| crystal | system | method | remark | result |
|---|---|---|---|---|
| In(EtCp) adsorbed on α-cristobalite SiO2(101) with 4.9 single silanols per nm² | molecular adsorption, coverage 0.61 nm⁻² | r2SCAN+rVV10 | - | deformation energy of the surface 0.14 eV; deformation energy of the adsorbate 0.01 eV; interaction energy of the deformed adsorbate and surface -0.91 eV; nonlocal dispersion term of the adsorption energy -0.36 eV |
| B2H6 adsorbed on fluorinated monoclinic HfO2(-111), with 18.3 F per nm² | coverage 0.76 per nm², intact | r2SCAN+rVV10 | the surface is metastable, as it has a lower form | deformation energy of the surface 0.11 eV; deformation energy of the adsorbate 0.03 eV; interaction energy of the deformed adsorbate and surface -0.52 eV; nonlocal dispersion term of the adsorption energy -0.23 eV |
| XeF2 on the 2×1 reconstructed Si(100) surface terminated by one Cl per dimer atom | molecular adsorption, coverage 0.85 nm⁻² | r2SCAN+rVV10 | at best metastable, as a reacted form is lower in r2SCAN+rVV10 | deformation energy of the surface 0.18 eV; deformation energy of the adsorbate 0.02 eV; interaction energy of the deformed adsorbate and surface -0.49 eV; nonlocal dispersion term of the adsorption energy -0.24 eV; zero-point energy change on adsorption 0.02 eV; highest harmonic wavenumber of the adsorbate 544 cm-1 |
| SiH2/α-Al2O3(0001) adsorption system, bare surface | molecular adsorption, coverage 0.73 nm⁻² | r2SCAN+rVV10 | at best metastable, as a reacted form is lower in r2SCAN+rVV10 | deformation energy of the surface 1.17 eV; deformation energy of the adsorbate 0.13 eV; interaction energy of the deformed adsorbate and surface -3.81 eV; nonlocal dispersion term of the adsorption energy -0.19 eV; zero-point energy change on adsorption 0.17 eV; highest harmonic wavenumber of the adsorbate 2199 cm-1 |